crystal	symmetry	case	method	remark	result
cubic InP	#216	hydrogen interstitial, defects of charge +1 at 1 × 10²⁰ cm⁻³, no scattering by free electrons or holes	HSE06 (partly with r2SCAN force constants) + T-matrix and Boltzmann transport	the same calculation in r2SCAN missed its lab check on dopants that give free carriers; the defect's scattering is probably a little low; rough, as an atom is too loosely held to be harmonic	lattice thermal conductivity at 300 K (with only the defect's force-constant change, as if it had no mass) 23.7 W/(m K)
zinc-blende GeSi	#216	vacancy on the Si sublattice, ordered approximant, net defect charge +2 e, e-ph scattering omitted	r2SCAN + T-matrix and Boltzmann transport	this method missed its lab check on dopants that give free carriers; the change in the bonds probably reaches beyond the atoms calculated; the real, disordered material conducts heat much less well; a lower structure may have been missed; this charge state may not be the stable one; rough, as an atom is too loosely held to be harmonic; sensitive to a small gap between the defect's levels	lattice thermal conductivity at 300 K (1e17 defects/cm³) 124 W/(m K); lattice thermal conductivity at 300 K (1e18 defects/cm³) 108 W/(m K); lattice thermal conductivity at 300 K (1e19 defects/cm³) 64.8 W/(m K); lattice thermal conductivity at 300 K (1e20 defects/cm³) 23.5 W/(m K)
C	Fd-3m	interstitial Li, charge +1, no free-carrier scattering	PBEsol (partly with r2SCAN force constants) + T-matrix and Boltzmann transport	the same calculation in r2SCAN missed its lab check on dopants that give free carriers; from a small supercell, whose images affect the defect strongly	lattice thermal conductivity at 300 K (1e17 defects/cm³) 2310 W/(m K); lattice thermal conductivity at 300 K (1e18 defects/cm³) 2280 W/(m K); lattice thermal conductivity at 300 K (1e19 defects/cm³) 2050 W/(m K); lattice thermal conductivity at 300 K (1e20 defects/cm³) 1320 W/(m K); lattice thermal conductivity at 300 K (1e21 defects/cm³) 668 W/(m K)
MgO	#225	substitutional cobalt impurity at the magnesium site, defects of charge +1 at 1 × 10²⁰ cm⁻³, no scattering by free electrons or holes	PBEsol (partly with r2SCAN force constants) + T-matrix and Boltzmann transport	the same calculation in r2SCAN missed its lab check on dopants that give free carriers; the defect's scattering is probably a little low	lattice thermal conductivity at 300 K (with only the defect's force-constant change) 48.4 W/(m K)
zinc-blende SiC	-	substitutional niobium impurity at the carbon site, defect charge +3, off-center Nb resembling an interstitial next to a vacancy, scattering by free carriers excluded, 1e20 defects per cm³	HSE06 (partly with r2SCAN force constants) + T-matrix and Boltzmann transport	the same calculation in r2SCAN missed its lab check on dopants that give free carriers; the defect's scattering is probably a little low; may not be converged in the phonon mesh	lattice thermal conductivity at 300 K (free paths limited by boundaries to 20 nm) 24.0 W/(m K); lattice thermal conductivity at 300 K (free paths limited by boundaries to 100 nm) 42.6 W/(m K); lattice thermal conductivity at 300 K (free paths limited by boundaries to 1000 nm) 64.4 W/(m K)
bixbyite In2O3	-	substitutional phosphorus impurity at the oxygen site, 1×10²⁰ cm⁻³ defects in the +1 charge state, P displaced from the lattice site on relaxation, without phonon–carrier scattering	r2SCAN + T-matrix and Boltzmann transport	this method missed its lab check on dopants that give free carriers; the defect's scattering is probably a little low	lattice thermal conductivity at 300 K (free paths limited by boundaries to 20 nm) 3.20 W/(m K); lattice thermal conductivity at 300 K (free paths limited by boundaries to 100 nm) 4.90 W/(m K); lattice thermal conductivity at 300 K (free paths limited by boundaries to 1000 nm) 7.94 W/(m K)
wurtzite ZnO	-	substitutional gold impurity at the zinc site, -1 charge state, Au relaxed off-center, excluding scattering by free carriers, orientationally averaged	PBEsol (partly with r2SCAN force constants) + T-matrix and Boltzmann transport	the same calculation in r2SCAN missed its lab check on dopants that give free carriers; the defect's scattering is probably a little low	lattice thermal conductivity at 300 K (1e17 defects/cm³) 46.2 W/(m K); lattice thermal conductivity at 300 K (1e18 defects/cm³) 45.1 W/(m K); lattice thermal conductivity at 300 K (1e19 defects/cm³) 38.5 W/(m K); lattice thermal conductivity at 300 K (1e20 defects/cm³) 22.7 W/(m K); lattice thermal conductivity at 300 K (1e21 defects/cm³) 7.92 W/(m K)
wurtzite AlN	#186	substitutional carbon impurity at the nitrogen site, direction-averaged, q = -1, n_def = 1e20 cm⁻³, carrier-phonon scattering not included	PBEsol (partly with r2SCAN force constants) + T-matrix and Boltzmann transport	the same calculation in r2SCAN missed its lab check on dopants that give free carriers; the change in the bonds probably reaches beyond the atoms calculated	lattice thermal conductivity at 300 K (with only the defect's mass change) 312 W/(m K)
β-Ga2O3	-	substitutional yttrium impurity at the gallium site, octahedral Ga site, neutral charge state, defect concentration 1 × 10²⁰ cm⁻³, directionally averaged	r2SCAN + T-matrix and Boltzmann transport	this method missed its lab check	lattice thermal conductivity at 300 K (free paths limited by boundaries to 20 nm) 5.46 W/(m K); lattice thermal conductivity at 300 K (free paths limited by boundaries to 100 nm) 8.41 W/(m K); lattice thermal conductivity at 300 K (free paths limited by boundaries to 1000 nm) 12.4 W/(m K)
zinc-blende ZnSe	F-43m	Sn on Zn's site, charge +2, no free-carrier scattering, 1e20 defects/cm³	HSE06 (partly with r2SCAN force constants) + T-matrix and Boltzmann transport	the same calculation in r2SCAN missed its lab check on dopants that give free carriers; the defect's scattering is probably a little low; the change in the bonds probably reaches beyond the atoms calculated	lattice thermal conductivity at 300 K (free paths limited by boundaries to 20 nm) 3.41 W/(m K); lattice thermal conductivity at 300 K (free paths limited by boundaries to 100 nm) 6.45 W/(m K); lattice thermal conductivity at 300 K (free paths limited by boundaries to 1000 nm) 10.6 W/(m K)
zinc-blende AlAs	#216	vacancy on the As sublattice, q = +1, without phonon-carrier scattering	HSE06 (partly with r2SCAN force constants) + T-matrix and Boltzmann transport	the same calculation in r2SCAN missed its lab check on dopants that give free carriers; the defect's scattering is probably a little low; a lower structure may have been missed; this charge state may not be the stable one; rough, as an atom is too loosely held to be harmonic	lattice thermal conductivity at 300 K (1e17 defects/cm³) 98.5 W/(m K); lattice thermal conductivity at 300 K (1e18 defects/cm³) 90.4 W/(m K); lattice thermal conductivity at 300 K (1e19 defects/cm³) 60.6 W/(m K); lattice thermal conductivity at 300 K (1e20 defects/cm³) 20.1 W/(m K); lattice thermal conductivity at 300 K (1e21 defects/cm³) 4.55 W/(m K)
ZnInGaO4	#160	substitutional zirconium impurity at the gallium site, ordered cell, q = +1, no phonon-electron scattering, n_def = 1e20 cm⁻³, isotropic average	HSE06 (partly with r2SCAN force constants) + T-matrix and Boltzmann transport	the same calculation in r2SCAN missed its lab check on dopants that give free carriers; the real, disordered material conducts heat much less well	lattice thermal conductivity at 300 K (with only the defect's mass change) 25.2 W/(m K)